DFT results

An ordered monolayer of the phosphonic acid C12H11O3P (R-PO(OH)2 → RPO3H* + H*, R = biphenyl-4-yl, H* on a surface anion) on adsorbate-free monoclinic HfO2(001) surface was studied in optB88-vdW on rev-vdW-DF2 geometries (remark: this kind of calculation missed its lab check; at one density or more, includes a rearrangement of the surface; at one density or more, protons moved, so the layer isn't quite the equation's product), where its surface coverage giving the lowest energy per molecule, out of 2.53 and 3.79 equals 2.53 molecules/nm².